formula & space group & case & functional & remark & result \\
\hline
Hf$_{2}$BAs & Cmcm & - & r2SCAN+SOC & - & energy of formation -0.8 eV per atom \\
Mn3Zn11 & Immm & - & PBEsol & - & net moment 0.6 μB per atom \\
Pb5S4Se & I4/m & - & WC & doubtful: the gap is so narrow that the bands may be crossed or inverted & computed band gap 0.1 eV \\
ZnSnSSe & P63mc & -1% biaxial strain in the (0001) plane & GLLB-SC & - & mean electron mass 0.47 electron masses \\
cobalt cyanamide & P6$_{3}$/mmc & - & PBEsol+DMFT & - & largest lasting moment of a d shell in the paramagnet 0.444 μB; largest instantaneous moment of a d shell 1.378 μB; mass enhancement of the quasiparticles 1.839 \\
SrAgAuSiTe3Se & P1 & - & r²SCAN & - & mean electron mass 0.42 electron masses \\
Ti$_{2}$Sb & P6$_{3}$/mmc & - & r²SCAN & - & volume 18 Å³ per atom \\
Ti2Nb3Ru5 & P4/mmm & at 2.5 GPa & PET-MAD-S 1.6 (machine-learned potential) & - & volume 15 Å³ per atom \\
ZrSn$_{3}$S$_{3}$Se$_{5}$ & P3m1 & - & HSE06 & - & computed band gap 1.3 eV \\
Pt$_{3}$Ti$_{3}$Ge$_{2}$Si & Imm2 & biaxial ε$_{∥}$ = +0.8%, (001) plane & HSE06 & - & computed smallest direct gap 1.781 eV \\
Al$_{3}$AgY$_{4}$ & Pmm2 & - & PET-OMat-S (machine-learned potential) & - & shear modulus (Hill average) 27.59 GPa; Young's modulus (Hill average) 71.42 GPa; Poisson's ratio (Hill average) 0.294; longitudinal speed of sound in a polycrystal 4.553 km/s; transverse speed of sound in a polycrystal 2.457 km/s; elastic Debye temperature 280.3 K \\
M'-type lutetium orthotantalate & - & biaxial ε$_{∥}$ = +1.5%, (010) plane & HSE06+BSE & - & reflectance at 589 nm 14.12 %; refractive index at 589 nm 2.204 \\